First-principles data

Task: estimate the HSE result for a vacancy of In next to interstitial H in InGaZnO4 [P2/m] (Ga and Zn ordered in rows, charge -1, spin 1/2, on the In site with 6 O at a mean 2.19 Å, about Cs symmetry).
Answer: sum of Ga atomic spin populations 0.00 electrons, sum of H atomic spin populations 0.00 electrons, sum of In atomic spin populations -0.01 electrons, sum of O atomic spin populations 1.01 electrons and sum of Zn atomic spin populations 0.01 electrons